CuPtBa2 in Amm2 | hybrid DFT (HSE06) | mean density of states in a window of roughly ±0.2 eV centred on EF: 0.526 states/eV per atom | ⟨vF⟩: 4.703 10⁵ m/s | VRH shear modulus G: 14.05 GPa | Hill-averaged Young's modulus: 35.47 GPa | structural energy difference relative to the R3m form: 37.46 meV atom⁻¹ | isotropic Poisson ratio (VRH): 0.262
EuPtAl2 in R-3m | DFT (PBEsol) | calculated VBM–CBM gap: 0.00 eV
InRuNbSc in P4mm, uniaxial [100] strain of +1.6% | DFT-LDA | mean density of states in a window of roughly ±0.2 eV centred on EF: 0.832 states/eV per atom | ⟨vF⟩: 2.320 10⁵ m/s
AgRhMg5 in P4/mmm | PET-OMAD-S (machine-learned potential) | bulk modulus B0: 56 GPa